First-principles data

At the rev-vdW-DF2 with HSE06 band edges level, an Y atom occupying a Zr lattice site (YZr) in tetragonal ZrO2 [P42/nmc] (using elemental reference phases for the atomic chemical potentials) (remark: not checked against measurements) shows a formation energy with the Fermi level at midgap of 0.39 eV and a defect charge state q (EF at midgap) of -1 e.
According to rev-vdW-DF2 with HSE06 band edges, a Ga atom occupying a Mo lattice site (GaMo) in rhombohedral MoS2 (using elemental reference phases for the atomic chemical potentials) (remark: not checked against measurements) has a formation energy with the Fermi level at midgap of 4.47 eV and a defect charge state q (EF at midgap) of -1 e.
At the HSE06 level, a La atom occupying a B lattice site (LaB) in zincblende BP [F-43m] (using elemental reference phases for the atomic chemical potentials) (remark: not converged with the cell's size; a hybrid suits this metal reservoir poorly; not checked against measurements) shows a formation energy with the Fermi level at midgap of 6.76 eV, a defect charge state q (EF at midgap) of 0.00 e, a defect formation energy at the valence band maximum (q = +1) of 6.21 eV and a defect formation energy at the valence band maximum (q = 0) of 6.76 eV.
According to rev-vdW-DF2 with HSE06 band edges, Co on Al's site in InAl7N8 [Cm] (an ordered alloy, on the 4b site with 4 N neighbours at a mean 1.89 Å, with the pure elements as reservoirs) (remark: not checked against measurements) has a formation energy with the Fermi level at midgap of 4.97 eV and a defect charge state q (EF at midgap) of 0.00 e.